First-principles data

r2SCAN gives a vacant N site (Va(N)) in wurtzite gallium nitride (charge +3) (remark: such values missed their lab check) a mean N 1s BE shift vs. defect-free bulk in the initial-state approximation (3 atoms 3.2 Å from the defect centre, lower-valued of 2 groups at this distance) of 1.34 eV and a mean N 1s BE shift vs. defect-free bulk in the initial-state approximation (9 atoms 3.2 Å from the defect centre, higher-valued of 2 groups at this distance) of 1.42 eV.

scalar-relativistic r2SCAN gives an isolated pair of neutral H and Nb atoms (lowest electronic state found, spin-unrestricted) a number of excess majority-spin electrons at a distance of 0.6 Å of 4, a number of excess majority-spin electrons at a distance of 0.7 Å of 4, a number of excess majority-spin electrons at a distance of 0.8 Å of 4, a number of excess majority-spin electrons at a distance of 0.9 Å of 4, a number of excess majority-spin electrons at a distance of 1 Å of 4 and a number of excess majority-spin electrons at a distance of 1.1 Å of 4.

r2SCAN-D4/SMD//B3LYP-D4 gives Ti–N bond breaking by HF₂⁻(aq) in the Ti(OH)₃-NHTi(OH)₃ cluster model of an oxidized Ti nitride surface (3 further explicit waters, etchant at 1 mol/L, a path on which the metal first binds the new group) (remark: this method missed its lab check; includes the metal's uptake of water; the metal may hold too few waters; forms with a further bridge, which can be much lower, were left out) a G(product complex) − G(separated reactants) at 25 °C of -122.9 kJ/mol.

r2SCAN gives an O atom (bonded to 1 In and 2 Ga at 1.82 to 2.23 Å) in a-In–Ga–Zn–O with cation ratio In:Ga:Zn = 1:3:2 (defect-free, quenched sample 2) (remark: such values missed their lab check; a learned potential made the glass) a nuclear quadrupole coupling constant C_Q of ¹⁷O of 6.05 MHz and an asymmetry parameter η of the electric field gradient tensor of 0.27.

rev-vdW-DF2 gives CH2CN adsorbed on Ni/Si-terminated NiSi(111) (remark: this method missed its lab check) a ΔEf (vs. CH₄(g), NH₃(g), H₂(g)) of 2.00 eV.

optB88-vdW//rev-vdW-DF2 predicts that vanadium(III) bromide (VBr₃) (space group R3̄) (remark: open d shells are described poorly without a U; on a k-mesh that can miss the band edges) has a computed band gap Eg of 0.0 eV.

r2SCAN + Landauer transport gives interstitial C at the Σ11 (113)[1-10] symmetric tilt grain boundary in L12 Al3Sc (1.81 solute atoms per nm²) (remark: this method missed its lab check on pure metals' clean boundaries; may not be converged) a change in specific resistance relative to the clean grain boundary of 0.25 fΩ m², a resistance-area product of 1.99 fΩ m², a mean electron reflectivity of 53.2 % and an areal Landauer conductance of 0.2679 ×10¹⁵ S/m².

a collision-limit estimate on PBE0-D3(BJ) predicts that the gas-phase reaction HfF → Hf + F (remark: not checked against measurements; spin-orbit coupling is treated only roughly) has a common logarithm of an upper bound on the high-pressure-limit rate constant in s⁻¹ at 200 °C of -55.0, a common logarithm of an upper bound on the high-pressure-limit rate constant in s⁻¹ at 300 °C of -42.7 and a common logarithm of an upper bound on the high-pressure-limit rate constant in s⁻¹ at 400 °C of -34.1.

LAK on r2SCAN geometries predicts that an O atom (bonded to 3 In and 1 Zn; 3.08 Å from the defect) at interstitial H (charge +1; as a hydroxyl; nearest metals In at 2.6 Å, Zn at 2.6 Å, In at 2.7 Å, In at 2.9 Å and In at 3.0 Å) in non-crystalline In-Zn oxide of metal composition In:Zn = 1:1 (remark: such values missed their lab check; a learned potential made the glass; includes a lasting rearrangement of the glass) has a nuclear quadrupole coupling constant C_Q of ¹⁷O of 2.84 MHz.

LAK on r2SCAN geometries predicts that tin-doped R3m InGaZnO₄ with a dopant concentration of 1.4×10²¹ cm⁻³ (11.1% of the gallium sites) (crystal with Ga and Zn in separate layers, periodic array of neutral dopants, at the undoped r2SCAN lattice, no spin-orbit coupling) (remark: the same calculation in HSE06 missed its lab check) has a BM shift (undoped host, RBA, same electron density n) of 1.323 eV, a rigid-band electron optical effective mass of the undoped host at equal carrier density of 0.466 m0 and an unscreened intraband plasma energy ħω_p of the dopant-free host with the Fermi level rigidly shifted to the same electron density of 2.01 eV.

r2SCAN gives Pt in an interstitial position (Ptᵢ) in 4H-silicon carbide (net spin 1 μB at charge -1 and 0 μB at charge -2) (remark: such values missed their lab check) a free-to-bound emission linewidth at 0 K (hole capture in charge state -2) of 0.39 eV.

HSE06 on r2SCAN geometries gives an O atom (neighbours Ga at 1.83 Å (which has 2 O), Ga at 1.90 Å (4 O), In at 2.12 Å (5 O); 2.72 Å from the defect) at an O vacancy holding one H (charge 0; as H on metal; the missing O was bonded to 2 In and 1 Ga; nearest metals Ga at 1.9 Å, In at 2.0 Å, In at 2.3 Å, Ga at 3.3 Å and Zn at 3.4 Å) in amorphous In-Ga-Zn oxide (In:Ga:Zn = 3:2:1) (remark: a learned potential made the glass; it may ionize in a larger cell; this form is never the stable one in HSE06) a l = 0 component of the spin population in the atom's PAW augmentation sphere of 0.005 electrons and an atomic p spin population (PAW sphere) of 0.037 electrons.

HSE06 predicts that a Ni-on-Al substitution (Ni(Al)) in zinc blende aluminum phosphide (space group F4̄3m) (remark: this method missed its lab check on levels) has a ZPL (e⁻ capture at q = 0) of 1.50 eV, a lattice relaxation energy for electron capture by the 0 charge state of 0.24 eV, an average phonon energy for electron capture in charge state 0 of 40 meV, a lower bound on the electron–phonon coupling strength (Huang–Rhys S) for electron capture at defect charge 0 of 5.9, a classical energy barrier to non-radiative electron capture by the defect in charge state 0 of 1.69 eV and a photoluminescence peak energy for radiative recombination of a conduction-band electron with the defect in charge state 0 of 1.27 eV.

r2SCAN+rVV10 gives wurtzite ZnO with Mg on 25% of the cation sites, with the dopants filling whole columns along c (stress-free, Zn36Mg12O48 cell, lowest unconstrained path found for polarization reversal in 48 formula units) a cell volume per cation at the saddle point of 23.88 Å^3, a c/a ratio at the transition state of 1.590 and a computed band gap Eg (at the transition state) of 1.8 eV.

r2SCAN on HSE06 geometries predicts that the N-F pair (N(O)–Fᵢ) in α-quartz silica (space group P3₂21) (charge +1, spin 1/2, about C1 symmetry, nucleus: O with 2 Si at 1.58 to 1.64 Å, 2.63 Å from the atom with the most spin) has a ¹⁷O quadrupole coupling constant of -4.56 MHz and a spin density integrated over the atom's Voronoi cell of 0.025 electrons.

ωB97M-V//ωB97X-D3(BJ) predicts that the homogeneous gas-phase protolytic reaction between Nb(CH₃)₃Cl₂ and HCl producing Nb(CH₃)₂Cl₃ and CH₄ has a ratio of the Eckart tunneling-corrected to the uncorrected rate constant for the highest TS at 100 °C of 1.4, a ratio of the Eckart tunneling-corrected to the uncorrected rate constant for the highest TS at 200 °C of 1.2, a ratio of the Eckart tunneling-corrected to the uncorrected rate constant for the highest TS at 300 °C of 1.1 and a ratio of the Eckart tunneling-corrected to the uncorrected rate constant for the highest TS at 400 °C of 1.1.

LDA gives AlN held in the flat h-BN-type structure with 16.7% cation substitution by scandium arranged as complete [0001] columns (stress-free, Al40Sc8N48 cell) (remark: not checked against measurements) a total energy relative to the wurtzite structure of 120.6 meV per formula unit.

DD-r2SCAN gives Tl on Si's site in diamond cubic Si (space group Fd-3m) (net spin 1 μB at charge 0 and 0 μB at charge -1) (remark: such values missed their lab check) an accepting-mode phonon energy ħΩ for charge state 0, along the 0/-1 configuration coordinate of 17 meV, a structural relaxation energy of the q = -1 state from the atomic positions of the q = 0 state of 0.13 eV, a mean number of phonons emitted (Huang–Rhys factor) on relaxing in charge state -1 from the charge 0 geometry of 5.9, an accepting-mode phonon energy ħΩ for charge state -1, along the 0/-1 configuration coordinate of 21 meV and an emission linewidth at 0 K for electron capture by the 0 charge state of 0.13 eV.

HSE06 on r2SCAN geometries gives an extra Bi atom in organosilicate glass (SiCOH) with CH2 as a quarter of its bridges (charge 0, mean over cells) (remark: not checked against measurements; the glass is a bond-switching model; a saddle is unconfirmed) an energy barrier to migrate 10 Å from the most stable site of 1.80 eV.

r2SCAN predicts that polar orthorhombic (Pca21) ZrO2 with Y on 6.25% of the cation sites, Ge on 3.12% of the cation sites and compensating vacancies on 1.56% of the O sites (stress-free, one quasi-random Zr29Y2GeO63 cell, single domain, axis 1 the long one and 3 along the polarization as counted from fluorite) (remark: not checked against measurements) has an elastic constant C11 of 311 GPa, an elastic constant C22 of 375 GPa, an elastic constant C33 of 378 GPa, an elastic constant C23 of 127 GPa, an elastic constant C13 of 102 GPa and an elastic constant C12 of 126 GPa.

ωB97X-D3(BJ) gives gaseous Ge(NH2)4 (name: tetraaminogermane) a germanium–nitrogen distance (centre to ligand) of 1.830 angstrom, a smallest N–Ge–N bond angle of 103 deg and a maximum N–Ge–N valence angle of 123 deg.

HSE06 on r2SCAN geometries predicts that an In atom (bonded to 5 O; 2.64 Å from the defect) at an O vacancy (charge +2; the missing O was bonded to 4 In; nearest metals In at 2.1 Å, In at 2.2 Å, In at 2.6 Å, In at 2.9 Å and In at 3.5 Å) in a-In–Ga–Zn–O with cation ratio In:Ga:Zn = 2:1:1 (remark: such values missed their lab check, which had only other elements; a learned potential made the glass) has a ¹¹⁵In NQCC (C_Q) of -254 MHz.

PBEsol on HSE06 geometries predicts that the model's only O atom bonded to one Al and one Ga in the amorphous Al2O3 in a stack of Al₂O₃ on the cation-terminated (001) face of In₀.₅Ga₀.₅As (remark: atoms' shifts narrowly missed their lab check; one small model of the interface; the alloy is an ordered stand-in) has an initial-state ΔEB(O 1s) relative to the mean EB inside amorphous Al₂O₃ of -0.28 eV.

HSE06 ΔSCF on r2SCAN geometries gives the nearest metal to an H on metal at interstitial H (charge -1) in non-crystalline In-Ga oxide of metal composition In:Ga = 1:2 (remark: not checked against measurements; a learned potential made the glass; without the cell's charged background, about 0.2 eV higher per unit of positive charge; some sites include a lasting rearrangement of the glass; most sites probably have a lower form) a ΔEB(Ga 2p) relative to the Ga average in the defect-free film (mean of 4 sites where the atom is Ga) of -0.41 eV, a minimum Ga 2p core-level shift (CLS) across 4 Ga sites, referenced to the mean Ga binding energy in the defect-free film of -0.61 eV, a Ga 2p core-level binding energy shift relative to the Ga average in the defect-free film (maximum over 4 sites where the atom is Ga) of -0.03 eV, a ΔEB(In 3d) relative to the In average in the defect-free film (mean of 4 sites where the atom is In) of -0.22 eV, a minimum In 3d core-level shift (CLS) across 4 In sites, referenced to the mean In binding energy in the defect-free film of -0.74 eV and an In 3d core-level binding energy shift relative to the In average in the defect-free film (maximum over 4 sites where the atom is In) of 0.29 eV.